Simulation summary

Crystal & Space group & Case & Functional & Remark & Result \\
\hline
Sn4AgCuZrHf & Pm & (2+2) SL & PBEsol & - & volume 20.1 Å³/atom \\
Nb6GaPt & Pm-3 & - & r²SCAN & - & formation energy -0.36 eV/atom \\
Ba2CPNBr2 & Cm & - & GW (G₀W₀@HSE06) & - & onset of strong absorption (10 per μm) 4.940 eV; reflectance at 589 nm 9.567 %; refractive index at 589 nm 1.896; extinction coefficient at 589 nm 0.000; refractive index at 193 nm 1.613; extinction coefficient at 193 nm 0.676 \\
BSe & - & 2D sheet, bilayer, one layer rotated by 180°, Se at the hollow site & r2SCAN+rVV10 & - & theoretical band gap 2.65 eV \\
Pt2NiCoRu2V2 & Pmmm & (1+1) SL & rSCAN & doubtful: it includes the strain energy of another functional's geometry & formation energy -0.29 eV/atom \\
L12 Ir3Ti & Pm-3m & - & revTPSS & - & density of states within about 0.4 eV of the Fermi level 0.719 states/eV per atom \\
HgAgHf4N2 & P-6m2 & (1+1) SL & PBEsol & - & formation energy -1.03 eV/atom \\
A15 IrV3 & - & - & AM05 & - & density of states within about 0.4 eV of the Fermi level 0.814 states/eV per atom \\
Ca2In2S5 & - & sheet & r2SCAN+D3(BJ) & - & ionization potential 5.88 eV \\
PdPt2NiSiGe & P3m1 & 1 + 1 superlattice & r²SCAN & - & density of states within about 0.4 eV of the Fermi level 0.314 states/eV per atom \\
BeAlGaTe4 & I-4 & 1 + 1 superlattice & LDA & - & theoretical band gap 0.82 eV \\
ordered NbMo2.5W2.5 & P2/c & (2+2) SL & PBEsol & - & formation energy -0.05 eV/atom \\
ZnHgAs2P2 & C2 & 1 + 1 superlattice & PET-OMAD-S (machine-learned potential) & - & bulk modulus 49 GPa \\
SnHf6GeN2 & Amm2 & (1+1) SL & r²SCAN & - & formation energy -1.14 eV/atom \\
ordered Ba0.5Ca0.5Si2 & P6/mmm & (2+2) SL & optPBE-vdW & - & volume 23.2 Å³/atom \\
Ti3Pb & Pm-3n & - & HSE06 & doubtful: the cells may be in different spin or electronic states, so their differences needn't come from the stated change & formation energy -0.19 eV/atom \\